(2×1) Si(100) with Br on every dimer atom, one each, etch step (*Si)2(*SiBr)SiBr + H(g) → Si-H-Si, with the radical bridging the two atoms whose bond has parted (H• breaking the Si-Si back bond), surface unit cell of 1.18 nm² | RPBE//r²SCAN+rVV10 (remark: r2SCAN+rVV10 missed its lab check on barriers; semilocal DFT tends to lower or remove radicals' barriers; the saddle covers only a later part of the step) | activation barrier (from the start of the path) 0.15 eV | transition-state energy (relative to the separated reactants) -0.37 eV